Calculated properties

Crystal  Space group  Method  Result
Ba2ZrSeS3  Immm, orthorhombic  r2SCAN+rVV10  stiffness matrix element C44 21.6 GPa; stiffness matrix element C55 21.2 GPa; stiffness matrix element C66 21.3 GPa
Sr3In2Ge4  C2/m, monoclinic  DFT-r2SCAN  stiffness matrix element C11 66.4 GPa; stiffness matrix element C12 43.3 GPa; stiffness matrix element C13 23.5 GPa; stiffness matrix element C22 101 GPa; stiffness matrix element C23 15.7 GPa; stiffness matrix element C33 94.4 GPa